Computed values

PbPaF6 (Fm-3m) by r²SCAN → mean electron effective mass 2.10 m_e
LiFe<sub>2</sub>Cl<sub>6</sub> (C2) by r2SCAN+U+rVV10 → mean electron effective mass 21.00 m_e